In3PSbAs [Pmm2] | AM05 (remark: doubtful: it includes the strain energy of another functional's geometry) | alloy formation enthalpy from the Pmm2 parent compounds In3PAs2 and In3PSb2: 2.820 meV atom⁻¹